crystal; space group; case; functional; remark; result
Cs2SiF6; Fm-3m; -2% uniaxial strain along [111]; DFT-LDA; -; "ΔE vs. the undeformed cell 0.614 meV atom⁻¹; stress along the uniaxial loading direction (positive for tension) -0.522 GPa"
ordered BaZr0.5Ti0.5O3; #123; (001) biaxial strain, ε = +2.4%; MACE-MPA-0 (machine-learned potential); -; "ΔE vs. the undeformed cell 14.63 meV atom⁻¹; ⟨σ_∥⟩ (tension positive) 6.545 GPa"
Mo4STe7; P3m1; -2.4% biaxial strain in the (0001) plane; rev-vdW-DF2; doubtful; ΔE vs. the undeformed cell 14.69 meV atom⁻¹
CePbGa2O6; #155; uniaxial strain ∥ [0001]: -2.25%; GGA-PBE; -; "ΔE vs. the undeformed cell 4.098 meV atom⁻¹; stress along the uniaxial loading direction (positive for tension) -4.657 GPa"
rock-salt LaAs; Fm-3m; +1.5% uniaxial strain along [110]; PBE+D3(BJ); -; "ΔE vs. the undeformed cell 1.707 meV atom⁻¹; stress along the uniaxial loading direction (positive for tension) 1.287 GPa"
silicon dioxide; #139; +1.5% (001) biaxial strain, out-of-plane dimension fixed; GGA-PBE; -; "ΔE vs. the undeformed cell 6.210 meV atom⁻¹; ⟨σ_∥⟩ (tension positive) 3.763 GPa"
Cu2CdSnTe2S2; #42; (001) biaxial strain, ε = +3%; SevenNet-l3i5 (machine-learned potential); -; "ΔE vs. the undeformed cell 6.591 meV atom⁻¹; ⟨σ_∥⟩ (tension positive) 1.337 GPa"
In3Al4P3As4; R3m; +0.8% uniaxial strain along [0001]; r²SCAN; -; "ΔE vs. the undeformed cell 0.614 meV atom⁻¹; stress along the uniaxial loading direction (positive for tension) 1.022 GPa"